* Ba1 Pb3 Pd5 [No. 63]: DFT (r2SCAN) average volume per atom 23 Å3/atom
* YFeI [P4/nmm]: r2SCAN+rVV10 (remark: the magnetic order is undecided) net magnetization 0.0 μB per atom
* Cl3 F3 H2 S3 [No. 1]: r2SCAN+D4 average volume per atom 19 Å3/atom
* B2 Ca2 O7 Si1 [No. 14]: DFT (r2SCAN) formation energy per atom -3.0 eV per atom
* La1 Pt1 Sn1 [No. 109]: DFT (r2SCAN) net magnetization 0.0 μB per atom
* B2 K2 O13 S3 [No. 155]: DFT (r2SCAN) net magnetization 0.0 μB per atom
* N2 Rb1 Ta1 [No. 122]: DFT (PBE) net magnetization 0.0 μB per atom
* Ge1 Hg1 O6 Te1 [No. 149]: DFT (r2SCAN) theoretical electronic band gap 1.3 eV
* Ba1 Be1 F4 [No. 88]: hybrid DFT (HSE06) theoretical smallest direct band-gap energy Eg,dir 9.91 eV
* Ce1 O4 Sr2 [No. 139]: DFT (PBE) formation energy per atom -2.9 eV per atom
* Ni1 Se1 Si1 [No. 198]: DFT (r2SCAN) average volume per atom 15 Å3/atom
* F1 H3 Si1 [No. 36]: r2SCAN+D4 net magnetization 0.0 μB per atom